CaO, +3% uniaxial deformation along [001], cell otherwise fixed by rigid-ion Morse (force field) -> strain energy 8.880 meV per atom, uniaxial normal stress (compression negative) 6.471 GPa
γ-TiCu (P4/nmm), -2.4% biaxial strain in the (110) plane by EAM (force field) -> strain energy 12.64 meV per atom, average in-plane normal stress (+ tensile, − compressive) -6.046 GPa
Mo (Im-3m), +3% uniaxial strain along [111] by PET-MAD-S 1.6 (machine-learned potential) -> strain energy 10.06 meV per atom, uniaxial normal stress (compression negative) 6.538 GPa
LiBaF3 (Pm-3m, #221), +3% uniaxial deformation along [001], cell otherwise fixed by PET-OMat-S (machine-learned potential) -> strain energy 4.036 meV per atom, uniaxial normal stress (compression negative) 3.133 GPa